Task: estimate the TASK result for rhombohedral vanadium molybdenum silicide V3Mo3Si2 in R32 (1:1 superlattice).
Answer: calculated band gap 0.00 eV

Task: estimate the DFT (LDA) result for orthorhombic Nb-Ni-Ru compound Nb2NiRu in Pmmm (3:3 superlattice) (remark: doubtful: it includes the strain energy of another functional's geometry).
Answer: formation energy -0.14 eV per atom

Q: What does PET-OMAD-S (machine-learned potential) give for orthorhombic AgCuAs2S2 in Pmc2_1 (1:1 superlattice)?
A: The bulk modulus is 64 GPa.

Q: What does LAK give for tetragonal V2TaZrGeSi in P4mm (1:1 superlattice)?
A: The calculated band gap is 0.00 eV.

Q: What does DFT (r2SCAN) give for tetragonal ordered HgSn0.5Ge0.5As2 in I-4?
A: The volume is 27.0 Å³ per atom.

Q: What does DFT (r2SCAN) give for Ta2MoWN2 in P4mm (1 + 1 superlattice)?
A: The density is 14.90 g/cm³, the mean distance to the nearest neighbour is 2.197 Å, the lattice constant a is 3.084 Å, the lattice constant c is 7.847 Å, the mean distance from Mo to its nearest neighbour is 2.190 Å and the mean distance from W to its nearest neighbour is 2.195 Å.

Task: estimate the HISS result for LaYCd6 in P4/mmm (1 + 1 superlattice).
Answer: calculated band gap 0.00 eV

Task: estimate the PBEsol+D3(BJ) result for trigonal strontium indium tin hydride SrInSnH in P3m1 (remark: doubtful: it includes the strain energy of another functional's geometry).
Answer: formation energy -0.45 eV per atom

Q: What does vdW-DF2 give for HfTiCo2B6 in Amm2 (1 + 1 superlattice)?
A: The formation energy is -0.54 eV per atom.

Task: estimate the DFT (r2SCAN) result for wolframite-type MgMoO4 in P2/c.
Answer: lattice constant a 4.682 Å, lattice constant b 5.694 Å, lattice constant c 4.888 Å, density 4.696 g/cm³, mean distance to the nearest neighbour 1.858 Å and β of the conventional cell 90.03 °

Task: estimate the PET-OMat-S (machine-learned potential) result for Ir3Ni2 in R-3m.
Answer: volume 13.2 Å³ per atom

Q: What does DFT-PBEsol give for tetragonal Ti-Mo-Cu compound TiMoCu in P4/nmm?
A: The formation energy is -0.17 eV per atom.

Q: What does DFT (r2SCAN) give for trigonal Au-Pd-In compound Au3PdIn in P3m1?
A: The formation energy is -0.12 eV per atom.

Task: estimate the DFT (r2SCAN) result for orthorhombic hafnium tantalum silicide HfTaSi in Ima2.
Answer: formation energy -0.68 eV per atom

Q: What does DFT-PBEsol give for monoclinic Mo-Pt-Pd compound MoPt2Pd2 in C2/m?
A: The density of states within about 0.4 eV of the Fermi level is 0.812 states/eV per atom.

Q: What does RPA@r2SCAN give for HfNi4Ag in F-43m?
A: The formation energy is -0.28 eV per atom.

Task: estimate the DFT-PBEsol result for Ni2PdPtSi2 in P4mm (1 + 1 superlattice).
Answer: reflectance at 589 nm 51.84 %, refractive index at 589 nm 3.190, extinction coefficient at 589 nm 2.989, refractive index at 193 nm 1.945 and extinction coefficient at 193 nm 1.967

Q: What does DFT-PBEsol give for tetragonal MnTaO2F4 in P4/mmm (2:2 superlattice) (remark: not the ground state)?
A: The density of states within about 0.4 eV of the Fermi level is 0.248 states/eV per atom, the spin polarisation near the Fermi level is 66.27 % and the largest spin moment on one atom is 3.319 μB.

Task: estimate the DFT-PBEsol result for TiNbCu4Al2 in P4/mmm (1 + 1 superlattice).
Answer: calculated band gap 0.00 eV

Task: estimate the DFT (r2SCAN) result for tetragonal Ni-Pt-Zn compound NiPtZn6 in P4/nmm (2:2 superlattice).
Answer: volume 13.3 Å³ per atom

Task: estimate the MS-PBEl result for cubic hafnium carbide Hf2C in Fd-3m (remark: doubtful: it includes the strain energy of another functional's geometry).
Answer: formation energy -0.73 eV per atom

Q: What does DFT-PBEsol give for Ni2Cu in P-3m1?
A: The lattice constant a is 2.465 Å, the lattice constant c is 6.073 Å, the density is 9.400 g/cm³, the mean distance to the nearest neighbour is 2.447 Å and the mean distance from Cu to its 12 nearest neighbours is 2.479 Å.

Q: What does MACE-MPA-0 (machine-learned potential) give for orthorhombic CuPdPtCo2Si in Pmm2 (1:1 superlattice)?
A: The volume is 14.6 Å³ per atom.

Q: What does MACE-MPA-0 (machine-learned potential) give for BaSrCuO3 in Pmmm (1 + 1 superlattice)?
A: The shear modulus (Hill average) is 45.95 GPa, the Young's modulus (Hill average) is 117.5 GPa, the Poisson's ratio (Hill average) is 0.279, the longitudinal speed of sound in a polycrystal is 5.124 km/s, the transverse speed of sound in a polycrystal is 2.839 km/s and the elastic Debye temperature is 371.1 K.

Task: estimate the TASK result for HfInN2 in P4/mmm (1 + 1 superlattice).
Answer: density of states within about 0.4 eV of the Fermi level 0.247 states/eV per atom

Q: What does PET-OMAD-S (machine-learned potential) give for cubic Zr-Cd-In compound Zr6CdIn in Pm-3 (1:1 superlattice)?
A: The bulk modulus is 97 GPa.

Task: estimate the PET-OMAD-S (machine-learned potential) result for tetragonal Ba-Zn compound Ba2Zn in I4/mmm.
Answer: volume 40.2 Å³ per atom

Q: What does MS2 give for cubic scandium aluminate (ScAlO3) in Pm-3m?
A: The calculated band gap is 1.81 eV.

Q: What does PET-OMat-S (machine-learned potential) give for monoclinic Cd3Mg3SeSTe4 in Cm (1:1 superlattice)?
A: The formation energy is -0.77 eV per atom.

Q: What does DFT-PBEsol give for cubic ordered Zr0.5Ti0.5Mn2 in F-43m?
A: The elastic constant C44 is 60.02 GPa, the largest spin moment on one atom is 0.686 μB, the Poisson's ratio (Hill average) is 0.380, the longitudinal speed of sound in a polycrystal is 6.117 km/s, the transverse speed of sound in a polycrystal is 2.694 km/s and the elastic Debye temperature is 384.4 K.

Q: What does hybrid DFT (HSE06) give for orthorhombic CoRuIrMgC in Pmm2 (2:2 superlattice) (remark: doubtful: it includes the strain energy of another functional's geometry)?
A: The formation energy is 0.01 eV per atom.

Q: What does DFT (LDA) give for rhombohedral Bi4TeSeS in R3m (1:1 superlattice) (remark: doubtful: it includes the strain energy of another functional's geometry)?
A: The formation energy is -0.24 eV per atom.